At the DFT (LDA) level, ScBa2TaO6 (space group Amm2) (remark: doubtful) shows a reciprocal of the direction-averaged inverse hole effective mass of 1.611 m0.